Computed values

Formula & Space group & System & Method & Result & observed \\
\hline
C54 TiGe$_{2}$ & #70 & compare: mixture & RPBE & DFT-RPBE band gap energy E$_{g}$ 0.00 eV & band gap 0 eV (metallic, no gap) \\
Mg$_{3}$Mn$_{4}$Si$_{4}$ & #71 & - & r²SCAN & maximum local magnetic moment 3.29 Bohr magnetons; μ_0M_s 0.00 T; unsigned degree of spin polarisation at E$_{F}$ 0.00 %; ferromagnetic stabilization energy relative to the lowest competing magnetic order -31 meV per magnetic atom & - \\
Mn$_{3}$Co$_{4}$Ge & #166 & - & r²SCAN & theoretical density 8.55 g/cm3; energy relative to competing phases 31 meV atom⁻¹; atomisation energy per atom 4.26 eV atom⁻¹; electronic DOS g(E$_{F}$) 0.55 per eV per atom & - \\
VCrGeC(10$\bar{1}$2) surface & #164 & no spin & PBEsol & E$_{surf}$ 2.04 J/m^2 & - \\
Rb2O2 & Immm & - & r²SCAN & theoretical bandgap energy 2.26 eV & - \\
chalcopyrite CuGaSe$_{2}$ & #122 & - & r²SCAN & shear modulus G 32 GPa; modulus of elasticity 84 GPa & - \\
beta-V$_{2}$O$_{5}$ & - & - & r2SCAN+rVV10 & compression modulus 66 GPa & V2O5 (Pmmn): bulk modulus 50 GPa \\
K$_{7}$Ca$_{8}$PbBi$_{8}$Cl$_{48}$ & #2 & - & HSEsol & formation energy per atom -1.77 eV atom⁻¹ & - \\